a calculation of effective masses (r2SCAN on HSE06's structure, without spin-orbit coupling) gives Na4CO4 (space group I-42m, no. 121) (remark: or more) an interband spacing to the next-higher band at the electron band edge of 5.00 eV.